Calculated properties

* Ba12PbZn12ZrS28 (I4/m): HSEsol calculated E_gap 1.64 eV
* monoclinic LiTlBa2Mg4W2O24P4 (C2, No. 5): r2SCAN+rVV10 atomic volume 12.2 Å³/atom
* PtSO4 (C2/c): r²SCAN modulus of rigidity (G) 12 GPa, Young's modulus E 32 GPa
* tetragonal AuIrMn2 (P4/mmm, No. 123): r²SCAN crystal density 13.81 g cm⁻³, ΔE vs. competing phases -12 meV per atom, E_coh 4.66 eV per atom, density of states at the Fermi energy 0.23 per eV per atom
* orthorhombic HfRbAsSe (Pmmn, No. 59): r²SCAN atomic volume 31.9 Å³/atom
* (110)-oriented cubic PbPdSi surface (P2_13, No. 198): RPBE RPBE adsorption energy of H -0.15 eV
* tetragonal Pr2SeS2 (I-42d, No. 122): r2SCAN+rVV10 formation enthalpy -2.31 eV per atom
* NaAgAu2Ti2O6 (C2/m): r²SCAN atomic volume 12.9 Å³/atom